DFT results

Crystal	Space group	Case	Method	Result
Cu	Fm-3m, No. 225	pair of hydrogen and oxygen interstitials, 108-site supercell, 2.64 Å apart, sharing 2 host neighbours, H beside 6 Cu, O beside 6 Cu	DFT-r2SCAN	V_rel(pair) − ΣV_rel(isolated defects) -0.1 Å³; largest displacement among the host lattice atoms 0.20 Å; partial charge on hydrogen from Bader analysis -0.29 e; minimum H-Cu distance 1.78 Å; partial charge on oxygen from Bader analysis -1.15 e; minimum O-Cu distance 1.96 Å
Al	Fm-3m	Ru-F pair (Ru on Al's site and F off-centre on a vacant Al site), 108-site supercell, 3.44 Å apart, on lattice sites 4.88 Å apart, sharing 2 host neighbours, F beside 3 Al	DFT-r2SCAN	V_rel(pair) − ΣV_rel(isolated defects) 0.9 Å³; largest displacement among the host lattice atoms 0.17 Å; partial charge on ruthenium from Bader analysis -3.16 e; minimum Ru-Al distance 2.73 Å; off-center displacement of Ru 0.06 Å; partial charge on fluorine from Bader analysis -1.04 e
Ag	Fm-3m, No. 225	substitutional In-Pt pair (both on Ag sites), 108-site supercell, 4.14 Å apart, on lattice sites 4.11 Å apart, sharing 4 host neighbours	DFT-r2SCAN	V_rel(pair) − ΣV_rel(isolated defects) 0.5 Å³; largest displacement among the host lattice atoms 0.04 Å; partial charge on indium from Bader analysis 0.48 e; minimum In-Ag distance 2.92 Å; off-center displacement of In 0.01 Å; partial charge on platinum from Bader analysis -0.52 e